formula	space group	functional	computed widest gap in the density of states around EF [eV]	computed occupied-unoccupied gap [eV]
Mg6S2Se3Te	P3m1	HSE	2.304	2.304